DFT results

At the LAK on r2SCAN geometries level, a Zn atom (bonded to 4 O; to 3 O without the defect; 2.38 Å from the defect) at interstitial H (charge -1; as a hydroxyl; nearest metals Zn at 2.4 Å, Zn at 2.5 Å, Zn at 2.6 Å, In at 3.1 Å and Ga at 3.3 Å) in amorphous InGaZnO4 of low density (5.24 g/cm³) (remark: such values missed their lab check; a learned potential made the glass; metals trap two of the electrons, and in HSE06 such forms are almost never as stable as charge +1; includes a lasting rearrangement of the glass) shows a quadrupole coupling C_Q of ⁶⁷Zn of 14.9 MHz.
At the LDA + Kubo-Greenwood on PBEsol geometries level, randomly placed interstitial O atoms in Ti (space group P6<sub>3</sub>/mmc) (N<sub>defects</sub>/N<sub>sites</sub> = 12.0/100, static ions, directional average) (remark: not checked against measurements) shows a residual resistivity of 106 μΩ cm and a residual resistivity per defect concentration of 8.8 μΩ cm per % of sites.
At the harmonic transition-state theory on optB88-vdW//rev-vdW-DF2 level, the reaction of adsorbed W(CH<sub>3</sub>) with adsorbed H to give adsorbed W and adsorbed CH<sub>4</sub> on the (110) surface of tungsten (remark: the same calculation in rev-vdW-DF2 missed its lab check on barriers; only an estimate, as no saddle converged) shows a log10 of the forward rate constant in s⁻¹ (200 °C, per site at unit coverages) of 3.1, a log10 of the forward rate constant in s⁻¹ (300 °C, per site at unit coverages) of 4.8, a log10 of the forward rate constant in s⁻¹ (400 °C, per site at unit coverages) of 5.9 and a log10 of the backward rate constant in s⁻¹ (300 °C, per site at unit coverages) of 7.8.
According to hybrid DFT (HSE06), H2 Na1 Pd3 (space group Cmmm) (DFT-r2SCAN optimised structure, c<sub>0</sub> < a<sub>0</sub> < b<sub>0</sub>) has a ballistic conductance per area (across the (111) plane) of 0.549 ×10¹⁵ S/m².
According to scalar-relativistic PBE0, the isolated neutral Xe–Pt diatomic system (lowest-energy state found, zero impact parameter, as a function of c.m. collision energy) (remark: not checked against measurements) has a distance of closest approach (at 300 eV) of 1.030 Å, a distance of closest approach (at 1000 eV) of 0.772 Å and a distance of closest approach (at 3000 eV) of 0.568 Å.
At the scalar-relativistic MP2 level, the isolated neutral Zn–Au diatomic system (lowest-energy state found, zero impact parameter, as a function of c.m. collision energy) (remark: not checked against measurements) shows a distance of closest approach (at 1 eV) of 1.901 Å, a distance of closest approach (at 3 eV) of 1.796 Å, a distance of closest approach (at 10 eV) of 1.611 Å, a distance of closest approach (at 30 eV) of 1.396 Å and a distance of closest approach (at 100 eV) of 1.139 Å.
According to r2SCAN ΔSCF on r2SCAN+rVV10 geometries, a Hf atom (in C12H34HfN4; bonded to 4 N, and to O of the surface) of reacted Hf(NEtMe)4 (turned into C12H34HfN4 (with H2 from the slab, on O)) on OH-terminated α-cristobalite SiO<sub>2</sub>(101) bearing 4.9 single Si–OH groups per square nanometer (surface coverage 0.61 nm⁻²) (remark: not checked against measurements; other products may be lower; less sure for a transition metal in a compound) has a core-level Hf 4f7/2 binding-energy shift (relative to Hf bonded to 4 N in gaseous Hf(NEtMe)4) of 1.76 eV, an initial-state part of the Hf 4f7/2 shift (relative to Hf bonded to 4 N in gaseous Hf(NEtMe)4) of 2.19 eV and a final-state (screening) part of the Hf 4f7/2 shift (relative to Hf bonded to 4 N in gaseous Hf(NEtMe)4) of -0.43 eV.
According to CCSD(T)//ωB97X-D3(BJ), the gas-phase ligand-exchange reaction BCl<sub>3</sub> + Si<sub>2</sub>H<sub>6</sub> → BHCl<sub>2</sub> + SiH<sub>3</sub>SiH<sub>2</sub>Cl (remark: not checked against measurements) has a reaction enthalpy at 298 K of -12.5 kJ/mol.